Simulation summary

At the PBE0-D3(BJ)/SMD//B3LYP-D4 level, the aqueous cleavage of the Si-O bond of Si(OSiH3)F2-OSiH3 (a cluster model of SiO2) by H2SO4 (3 further explicit waters, etchant at 1 mol/L, its parts already together, associative path) (remark: this method missed its lab check) shows a Gibbs energy of the reactant complex relative to the separated reactants (25 °C) of 37.0 kJ/mol, a Gibbs energy of the first transition state relative to the separated reactants (Si-O forms, 25 °C) of 64.4 kJ/mol, a Gibbs energy of the first intermediate relative to the separated reactants (adduct, 25 °C) of 58.1 kJ/mol, a Gibbs energy of the second intermediate relative to the separated reactants (adduct, 25 °C) of 73.5 kJ/mol and a Gibbs energy of the product complex relative to the separated reactants (25 °C) of 53.4 kJ/mol.

According to ωB97M-V/C-PCM//B3LYP-D4, the aqueous cleavage of the Sn-O bond of Sn(CH3)(OH)2-OSn(OH)2CH3 (a cluster model of a tin-oxo resist) by acid hydrolysis with H3O⁺ (reactants plus 3 explicit H2O, etchant conc. 1 M, hydrolysis route) (remark: this method missed its lab check; includes the metal's uptake of water; the metal may hold too few waters; forms with a further bridge, which can be much lower, were left out) has a Gibbs energy of the reactant complex relative to the separated reactants (25 °C) of -33.5 kJ/mol and a Gibbs energy of the product complex relative to the separated reactants (25 °C) of -9.7 kJ/mol.

According to r²SCAN-D4/SMD//B3LYP-D4, the aqueous oxidation of the Si-Si bond of SiH2(OH)-SiH2BH3⁻ (a cluster model of boron-doped silicon) by peracetic acid (3 additional explicit water molecules, 1 M etchant, stepwise oxidation) (remark: this method missed its lab check) has a Gibbs energy of the reactant complex relative to the separated reactants (25 °C) of 17.0 kJ/mol, a Gibbs energy of the first transition state relative to the separated reactants (Si-O forms, 25 °C) of 82.6 kJ/mol, a Gibbs energy of the intermediate relative to the separated reactants (adduct, 25 °C) of 40.5 kJ/mol, a Gibbs energy of the second transition state relative to the separated reactants (2 Si-O bonds form, Si-Si breaks and O-O breaks, 25 °C) of 51.8 kJ/mol and a Gibbs energy of the product complex relative to the separated reactants (25 °C) of -504.5 kJ/mol.

According to ωB97M-V/C-PCM//B3LYP-D4, the aqueous cleavage of the Si-O bond of SiF2-O in the ring SiF2O(SiH2O)4 (a cluster model of SiO2) by F⁻ (microsolvated by 3 extra waters, 1 mol/L etchant, associative route) (remark: this method missed its lab check) has a Gibbs energy of the reactant complex relative to the separated reactants (25 °C) of 31.5 kJ/mol, a Gibbs energy of the first intermediate relative to the separated reactants (adduct, 25 °C) of -16.9 kJ/mol, a Gibbs energy of the second transition state relative to the separated reactants (Si-O forms, 25 °C) of -0.1 kJ/mol, a Gibbs energy of the second intermediate relative to the separated reactants (adduct, 25 °C) of -10.1 kJ/mol, a Gibbs energy of the third transition state relative to the separated reactants (3 H transfers, 25 °C) of 33.1 kJ/mol and a Gibbs energy of the third intermediate relative to the separated reactants (adduct, 25 °C) of 14.2 kJ/mol.

According to LC-ωPBE-D3(BJ)/SMD//B3LYP-D4, the oxidation by aqueous H2O2 of the Si–Si bond in silicon modeled as a Si(OH)F2–SiH3 cluster (3 additional explicit water molecules, 1 M etchant, stepwise oxidation) (remark: this method missed its lab check) has a Gibbs energy of the reactant complex relative to the separated reactants (25 °C) of 24.8 kJ/mol, a Gibbs energy of the intermediate relative to the separated reactants (adduct, 25 °C) of 51.7 kJ/mol, a Gibbs energy of the second transition state relative to the separated reactants (Si-O forms, Si-Si breaks, O-O breaks and H transfer, 25 °C) of 93.5 kJ/mol and a Gibbs energy of the product complex relative to the separated reactants (25 °C) of -512.2 kJ/mol.

At the PBE0-D3(BJ)/SMD//B3LYP-D4 level, B–N hydrolysis (cluster: B(OH)2-NHSiH3, model for: SiBN, reagent and solvent: water) (pure water, 3 explicit water molecules added, via the associative pathway) (remark: this method missed its lab check) shows a Gibbs energy of the reactant complex relative to the separated reactants (25 °C) of 11.2 kJ/mol, a Gibbs energy of the first intermediate relative to the separated reactants (adduct, 25 °C) of 63.0 kJ/mol, a Gibbs energy of the second transition state relative to the separated reactants (3 H transfers, 25 °C) of 72.0 kJ/mol, a Gibbs energy of the second intermediate relative to the separated reactants (adduct, 25 °C) of 19.6 kJ/mol, a Gibbs energy of the third transition state relative to the separated reactants (B-N breaks, 25 °C) of 30.4 kJ/mol and a Gibbs energy of the product complex relative to the separated reactants (25 °C) of -7.4 kJ/mol.

According to PBE0-D3(BJ)/SMD//B3LYP-D4, the aqueous reaction Si(NH2)F2-NHSiH3 + OH⁻ (Si–N scission, SiN_x cluster model) (microsolvated by 3 extra waters, 1 mol/L etchant, associative route) (remark: this method missed its lab check) has a Gibbs energy of the reactant complex relative to the separated reactants (25 °C) of 24.4 kJ/mol, a Gibbs energy of the first transition state relative to the separated reactants (Si-O forms and H transfer, 25 °C) of 45.3 kJ/mol, a Gibbs energy of the first intermediate relative to the separated reactants (adduct, 25 °C) of -36.9 kJ/mol, a Gibbs energy of the second transition state relative to the separated reactants (H transfer, 25 °C) of 7.6 kJ/mol, a Gibbs energy of the second intermediate relative to the separated reactants (adduct, 25 °C) of 7.9 kJ/mol and a Gibbs energy of the third transition state relative to the separated reactants (Si-N breaks and H transfer, 25 °C) of 9.3 kJ/mol.

According to LC-ωPBE-D3(BJ)/SMD//B3LYP-D4, hydrolysis of the Si–N bond in the silicon nitride cluster model Si(NH2)3-NH2 by water in aqueous solution (pure water, 3 explicit water molecules added, via the associative pathway) (remark: this method missed its lab check) has a Gibbs energy of the reactant complex relative to the separated reactants (25 °C) of 9.3 kJ/mol, a Gibbs energy of the first transition state relative to the separated reactants (Si-O forms, 25 °C) of 72.1 kJ/mol, a Gibbs energy of the first intermediate relative to the separated reactants (adduct, 25 °C) of -10.8 kJ/mol, a Gibbs energy of the second intermediate relative to the separated reactants (adduct, 25 °C) of -8.1 kJ/mol, a Gibbs energy of the second transition state relative to the separated reactants (Si-N breaks, 25 °C) of -5.5 kJ/mol and a Gibbs energy of the product complex relative to the separated reactants (25 °C) of -67.0 kJ/mol.

According to PBE0-D3(BJ)/SMD//B3LYP-D4, the aqueous cleavage of the Ge-Si bond of Ge(SiH3)2F-SiH3 (a cluster model of SiGe) by water (3 further explicit waters, in pure water, associative path) (remark: this method missed its lab check) has a Gibbs energy of the reactant complex relative to the separated reactants (25 °C) of 16.1 kJ/mol, a Gibbs energy of the second transition state relative to the separated reactants (Ge-Si breaks and 2 H transfers, 25 °C) of 160.3 kJ/mol and a Gibbs energy of the product complex relative to the separated reactants (25 °C) of 14.7 kJ/mol.

According to r²SCAN-D4/SMD//B3LYP-D4, the aqueous cleavage of the Si-C bond of Si(OSiH3)(OH)2-CH3 (a cluster model of a low-k organosilicate) by water (3 further explicit waters, in pure water, associative path) (remark: this method missed its lab check) has a Gibbs energy of the reactant complex relative to the separated reactants (25 °C) of 7.5 kJ/mol, a Gibbs energy of the first intermediate relative to the separated reactants (adduct, 25 °C) of 91.9 kJ/mol, a Gibbs energy of the second transition state relative to the separated reactants (2 H transfers, 25 °C) of 95.7 kJ/mol, a Gibbs energy of the second intermediate relative to the separated reactants (adduct, 25 °C) of 58.5 kJ/mol, a Gibbs energy of the third transition state relative to the separated reactants (Si-C breaks and 2 H transfers, 25 °C) of 180.0 kJ/mol and a Gibbs energy of the product complex relative to the separated reactants (25 °C) of -82.3 kJ/mol.

At the ωB97M-V/SMD//B3LYP-D4 level, the aqueous cleavage of the Sc-O bond of ScF2(H2O)-OSc(OH)2(H2O) (a cluster model of Sc2O3) by water (3 further explicit waters, in pure water, hydrolysis) (remark: this method missed its lab check; includes the metal's uptake of water; the metal may hold too few waters; forms with a further bridge, which can be much lower, were left out) shows a Gibbs energy of the reactant complex relative to the separated reactants (25 °C) of -81.5 kJ/mol, a Gibbs energy of the transition state relative to the separated reactants (Sc-O breaks, 25 °C) of -24.8 kJ/mol and a Gibbs energy of the product complex relative to the separated reactants (25 °C) of -45.6 kJ/mol.

At the ωB97M-V/SMD//B3LYP-D4 level, the aqueous cleavage of the Si-H bond of Si(SiH3)3-H (a cluster model of silicon) by water (helped by ethylenediamine) (microsolvated by 3 extra waters, 1 mol/L etchant, associative route) (remark: this method missed its lab check) shows a Gibbs energy of the reactant complex relative to the separated reactants (25 °C) of 23.7 kJ/mol, a Gibbs energy of the first transition state relative to the separated reactants (Si-O forms, 25 °C) of 72.3 kJ/mol, a Gibbs energy of the intermediate relative to the separated reactants (adduct, 25 °C) of 58.1 kJ/mol, a Gibbs energy of the second transition state relative to the separated reactants (Si-H breaks and H transfer, 25 °C) of 90.5 kJ/mol and a Gibbs energy of the product complex relative to the separated reactants (25 °C) of -20.9 kJ/mol.